- tetragonal titanium gallium nitride (TiGaN2) (P4/mmm, No. 123): r²SCAN (remark: doubtful: the cell and its end members may not have kept one structure) mixing energy relative to GaN and TiN in the Fm-3m structure 156.5 meV/atom